Calculated properties

We ran HSE06 on tetragonal Ti$_6$CuRhPt$_4$ in I4/mmm and found that its average DOS within approximately ±0.4 eV of the Fermi level is 0.771 states/eV per atom and its ΔE$_{mix}$ vs. P4/mmm Ti$_3$RhPt$_2$ and P4/mmm Ti$_3$CuPt$_2$ is -2.620 meV per atom.
We ran AM05 on tetragonal Mg$_6$AuGa in I4/mmm and found that its calculated energy band gap is 0.00 eV.
We ran HSE12s on the (100) surface of InAl2As3 in Cmc21 (12.3 Å film) and found that its electron affinity is 3.77 eV.
We ran HSE06 on Ba3Ga2 in C2/c and found that its calculated energy band gap is 0.00 eV.
We ran r2SCAN+D3(BJ)-ATM on the (11$\bar{2}$0) hexagonal ZrCuGa surface in P$\bar{6}$m2 (8.3 Å thick film) (remark: doubtful: the cells may differ in a second way, such as a distortion that only some of them made, so their differences needn't come from the stated change) and found that its average DOS within approximately ±0.2 eV of the Fermi level is 0.789 states/eV per atom.
When trigonal SrMg$_2$P$_2$O$_8$ in P$\bar{3}$ is calculated with SevenNet-0 (machine-learned potential), the ΔH$_f$ is -2.76 eV per atom.
When a substitutional germanium impurity at the arsenic site (GeAs) (site 1 of 5) in tetragonal ordered In$_{0.25}$Al$_{0.75}$As in P$\bar{4}$m2 (x_Ge = 3.12%) is calculated with HISS (remark: doubtful), the total spin moment per cell is 1 Bohr magnetons.
We ran r2SCAN on neutral hydrogen in an interstitial position (H$_{i}$) in triclinic Ti$_2$V$_8$GeSi$_5$ in P1 (supercell of 32 atoms) and found that its largest displacement magnitude among host-lattice atoms is 0.068 Å.
We ran PET-MAD-S 1.6 (machine-learned potential) on tetragonal K$_2$CdGeSe$_4$ in I$\bar{4}$2m and found that its ΔH$_f$ is -0.98 eV per atom.
When the (1 0 0) tetragonal Hf$_6$MoAl surface in I4/mmm (6.8 Å thick film) is calculated with PBEsol, the γ$_{surf}$ is 1.93 J/m^2.
When the (1 1 0) monoclinic Sr$_3$Pd$_2$Ge$_4$ surface in C2/m (7.8 Å thick film) is calculated with HSE06, the average DOS within approximately ±0.2 eV of the Fermi level is 0.404 states/eV per atom.
When hexagonal Ta$_4$V$_3$ in P6/mmm is calculated with r2SCAN, the unit cell dimension a is 4.968 Å and the c is 5.291 Å.
We ran HSE06 on tetragonal ScPt$_5$Pd$_2$ in I4/mmm and found that its average DOS within approximately ±0.4 eV of the Fermi level is 0.671 states/eV per atom.
When the (10$\bar{1}$0) hexagonal Y$_6$AlTe$_2$ surface in P$\bar{6}$2m (14.2 Å thick film) is calculated with PBEsol, the vacuum work function is 3.17 eV.
We ran PBEsol on the (1 1 0) tetragonal Ta$_4$Mo$_5$ surface in I4/mmm (13.6 Å thick film) and found that its vacuum work function is 4.71 eV.
We ran PBEsol on Mo substituting for Ta in Ta2N in P-31m (1 in 18) and found that its average DOS within approximately ±0.4 eV of the Fermi level is 0.406 states/eV per atom.
We ran PET-OMat-S+D3(BJ) (machine-learned potential) on monoclinic BaPdSeS in P2$_1$/m and found that its ΔH$_f$ is -1.22 eV per atom.
We ran r2SCAN on a substitutional tellurium impurity at the zinc site (TeZn) (site 2 of 3) in 6H-zinc sulfide in P6$_3$mc (1/24 substitution) and found that its substitutional energy is 4.39 eV.
We ran r2SCAN+D4 on the (11-20) surface of Ag4CuIn in P3m1 (8.8 Å film) (remark: doubtful) and found that its average DOS within approximately ±0.2 eV of the Fermi level is 0.393 states/eV per atom.
When orthorhombic Cs$_2$WOBr$_3$Cl$_2$ in Fmm2 is calculated with r2SCAN, the crystallographic density D$_x$ is 4.393 g cm⁻³, the mean NN distance is 2.604 Å, the unit cell dimension a is 10.27 Å, the b is 10.55 Å, the c is 10.83 Å and the mean shortest distance from Br to any other atom is 2.619 Å.
We ran r2SCAN on Zn substituting for Mo in wolframite-type MgMoO4 in P2/c (1 in 4) and found that its substitutional energy is 10.02 eV.
When a substitutional lead impurity at the ruthenium site (PbRu) in hexagonal Ba$_3$ZrRu$_2$O$_9$ in P6$_3$/mmc (1/4 substitution) is calculated with HSE06 (remark: doubtful: the cells may be in different spin or electronic states, so their differences needn't come from the stated change), the average DOS within approximately ±0.4 eV of the Fermi level is 0.072 states/eV per atom.
When a substitutional palladium impurity at the gold site (PdAu) (site 3 of 3) in tetragonal La$_2$Au$_4$CuGa$_3$ in P$\bar{4}$m2 (x_Pd = 25%) is calculated with LDA, the average DOS within approximately ±0.4 eV of the Fermi level is 0.573 states/eV per atom.
When hexagonal Ca$_3$Sb$_2$P in P6$_3$ is calculated with PBEsol, the 589 nm reflectivity is 43.60 %, the refractive index at 589 nm is 3.963, the optical constant k at λ = 589 nm is 1.864, the refractive index at 193 nm is 1.454 and the optical constant k at λ = 193 nm is 2.134.
We ran r2SCAN+D3(BJ) on orthorhombic Ca$_2$MgS$_3$ in Immm and found that its ΔH$_f$ is -2.27 eV per atom.
We ran HSE06 on an ultrathin sheet of monoclinic YGaI$_4$ in C2/m (2 ML) and found that its calculated energy band gap is 1.99 eV.
When the (0 0 1) tetragonal ZrIn$_2$ surface in I4$_1$/amd (13.6 Å thick film) is calculated with HSE06, the average DOS within approximately ±0.2 eV of the Fermi level is 0.302 states/eV per atom.
We ran HSE06 on a neutral phosphorus-site vacancy (VP) in hexagonal Nb$_4$GaC$_2$P in P$\bar{6}$m2 (supercell of 32 atoms) and found that its average DOS within approximately ±0.4 eV of the Fermi level is 0.332 states/eV per atom.
We ran PBEsol on the (101) surface of Ti3Ru2 in P4/mmm (6.0 Å film) and found that its average DOS within approximately ±0.2 eV of the Fermi level is 0.982 states/eV per atom.
We ran HSE06 on the (0 0 1) orthorhombic AgCu$_3$ surface in Imma (14.8 Å thick film) (remark: doubtful: it includes the strain energy of another functional's geometry) and found that its γ$_{surf}$ is 0.92 J/m^2.
When a substitutional vanadium impurity at the chromium site in orthorhombic MgCrPd$_6$ in Pmmm (1/4 substitution) is calculated with BEEF-vdW (remark: doubtful: it includes the strain energy of another functional's geometry), the substitutional energy is -0.65 eV.
When a substitutional cadmium impurity at the gallium site (CdGa) in cubic ZrNi$_4$Ga in F$\bar{4}$3m (1/4 substitution) is calculated with optB88-vdW, the average DOS within approximately ±0.4 eV of the Fermi level is 0.794 states/eV per atom.